Simulation summary

We ran DFT-PBEsol on a substitutional K impurity at the Ca site in ilmenite-type calcium tin oxide (1 in 6) and found that its substitution energy E_sub is 5.3 eV.

We ran rev-vdW-DF2 on a sheet of Sn3S2Se4 (space group C2/m) (1 layer) and found that its electron affinity is 5.5 eV.

We ran PET-OMat-S (machine-learned potential) on the (0 1 0) surface of BeCd2SeTe2 (space group Imm2) (6.4 Å film) and found that its surface energy per unit area is 0.3 J m-2.

We ran r²SCAN+D3(BJ)-ATM on the (100) surface of Pd8SnAs2 (space group P-1) (13.4 Å film) and found that its electronic density of states near the Fermi level (within about 0.2 eV) is 0.409 states/eV per atom.